First-principles data

According to VASP (HSE06 single points, Freysoldt), threefold vacancy in HfO2, 5 nm on 3.25 nm of SiO2 has a binding energy (BE) of 0.000 eV, a memory window of 4.82 V, a log10 retention time (s) of 7.15 and a base-10 logarithm of the erase time t_erase in s of -0.0150.